1. Ni2BeSi2 (No. 164): r²SCAN average volume per atom 11.2 Å³ per atom
2. CsRaI3 (No. 194): r2SCAN+rVV10 average volume per atom 47.4 Å³ per atom